compound & symmetry & case & method & remark & result \\
\hline
RuO$_2$ & P4$_2$/mnm, tetragonal & $\mathrm{P_{O}}$ center, sublattice concentration 1/16 & DFT-PBEsol & - & density of states within about 0.4 eV of the Fermi level 0.638 states/eV per atom \\
Ti4CN3 & Pmmm & Cl substituting for N (site 2 of 2), 16.7% Cl & DFT (LDA) & - & density of states within about 0.4 eV of the Fermi level 0.419 states/eV per atom \\
PtNi$_3$Si$_4$ & Pmc2$_1$, orthorhombic & - & DFT-PBE & - & density of states within about 0.4 eV of the Fermi level 0.289 states/eV per atom \\
InGaTeSe & P2/m, monoclinic & - & TPSS & - & density of states within about 0.4 eV of the Fermi level 0.383 states/eV per atom \\
FeN & I-4m2, tetragonal & neutral $\mathrm{H_{i}}$ center, +2.4% biaxial strain in the (001) plane, 32-atom supercell & DFT-PBEsol & - & density of states within about 0.4 eV of the Fermi level 0.501 states/eV per atom; spin polarisation near the Fermi level -4.40 %; net spin moment of the cell 2.154 μB; largest spin moment on one atom 1.742 μB \\
TaNb$_2$N$_3$ & P-62m, hexagonal & - & revPBE & - & density of states within about 0.4 eV of the Fermi level 0.101 states/eV per atom \\
NaSn$_5$ & P-42$_1$m, tetragonal & $\mathrm{Cd_{Sn}}$ center (5-fold site), 5% Cd substitution & DFT-PBEsol & doubtful & density of states within about 0.4 eV of the Fermi level 0.276 states/eV per atom \\
GaSn$_7$Ge$_8$ & P-4m2, tetragonal & well-separated dopants & DFT (r2SCAN) & doubtful & density of states within about 0.4 eV of the Fermi level 0.182 states/eV per atom \\
RhIr3O8 & Cmmm & Bi substituting for Ir (site 2 of 2), 1 in 6 & DFT-PBE & - & density of states within about 0.4 eV of the Fermi level 0.499 states/eV per atom \\
ordered PtS$_{0.5}$Se$_{1.5}$ & Cm, monoclinic & neutral $\mathrm{S_{Pt}}$ center (next to 2 S and 4 Se), 36-atom host supercell & PBE+D3(BJ) & - & density of states within about 0.4 eV of the Fermi level 0.237 states/eV per atom \\
Na$_6$GeSe & P-6m2, hexagonal & neutral $\mathrm{v_{Na}}$ center (9-fold site), 24-atom host supercell & DFT-PBE & - & density of states within about 0.4 eV of the Fermi level 0.297 states/eV per atom \\
TiTaSiGe & Pmmn & - & DFT-PBE & - & density of states within about 0.4 eV of the Fermi level 0.495 states/eV per atom \\